Q: What does r²SCAN give for MgZrIr2 in Fm-3m?
A: The interband ε2 at 3 eV is 12 and the interband ε2 at 5 eV is 13.

Q: What does r²SCAN give for Zr6B2CS3 in C2/m?
A: The interband ε2 at 3 eV is 12 and the interband ε2 at 5 eV is 8.9.

Task: estimate the r²SCAN result for ScTaRu2 in P4/mmm.
Answer: interband ε2 at 3 eV 23 and interband ε2 at 5 eV 15

Task: estimate the r²SCAN result for tetragonal ScPt12Sn3 in P4/mmm.
Answer: interband ε2 at 0.5 eV 17, interband ε2 at 0.75 eV 23, interband ε2 at 1 eV 30, interband ε2 at 1.25 eV 37, interband ε2 at 1.5 eV 33 and interband ε2 at 2 eV 40

Task: estimate the r²SCAN result for orthorhombic Pd3Au in Imm2.
Answer: interband ε2 at 0.5 eV 84, interband ε2 at 0.75 eV 50, interband ε2 at 1 eV 36, interband ε2 at 1.25 eV 28, interband ε2 at 1.5 eV 24 and interband ε2 at 2 eV 18

Q: What does r²SCAN give for cubic MnRu2As in Fm-3m?
A: The interband ε2 at 3 eV is 23 and the interband ε2 at 5 eV is 9.5.

Task: estimate the r²SCAN result for SrMg2RuGa in P4/mmm.
Answer: interband ε2 at 0.5 eV 8.3, interband ε2 at 0.75 eV 3.9, interband ε2 at 1 eV 4.5, interband ε2 at 1.25 eV 6.2, interband ε2 at 1.5 eV 5.5 and interband ε2 at 2 eV 11

Q: What does r²SCAN give for Y2HfAl9 in P4/mmm?
A: The interband ε2 at 3 eV is 22 and the interband ε2 at 5 eV is 9.8.

Task: estimate the r²SCAN result for tetragonal Ga4Sn in I4/mmm.
Answer: interband ε2 at 0.5 eV 123, interband ε2 at 0.75 eV 132, interband ε2 at 1 eV 82, interband ε2 at 1.25 eV 75, interband ε2 at 1.5 eV 68 and interband ε2 at 2 eV 32

Task: estimate the r²SCAN result for SrMgPt in P4/nmm.
Answer: interband ε2 at 3 eV 9.5 and interband ε2 at 5 eV 3.5

Q: What does r²SCAN give for tetragonal La2Pt3Ga4Al in P-4m2?
A: The interband ε2 at 3 eV is 9.0 and the interband ε2 at 5 eV is 8.9.

Task: estimate the r²SCAN result for LaZnAs2 in P4/nmm.
Answer: interband ε2 at 0.5 eV 42, interband ε2 at 0.75 eV 28, interband ε2 at 1 eV 25, interband ε2 at 1.25 eV 16, interband ε2 at 1.5 eV 8.8 and interband ε2 at 2 eV 5.6

Task: estimate the r²SCAN result for monoclinic Sr3Ag2Sn7 in P2/m.
Answer: interband ε2 at 0.5 eV 102, interband ε2 at 0.75 eV 78, interband ε2 at 1 eV 42, interband ε2 at 1.25 eV 30, interband ε2 at 1.5 eV 22 and interband ε2 at 2 eV 16

Q: What does r²SCAN give for monoclinic Ag4SF2 in P2/m?
A: The interband ε2 at 0.5 eV is 13, the interband ε2 at 0.75 eV is 8.0, the interband ε2 at 1 eV is 5.2, the interband ε2 at 1.25 eV is 3.1, the interband ε2 at 1.5 eV is 3.9 and the interband ε2 at 2 eV is 3.5.

Task: estimate the r²SCAN result for LaIrC2 in Cc.
Answer: interband ε2 at 3 eV 16 and interband ε2 at 5 eV 7.5

Q: What does r²SCAN give for orthorhombic MoRuSi in Pnma?
A: The interband ε2 at 3 eV is 19 and the interband ε2 at 5 eV is 10.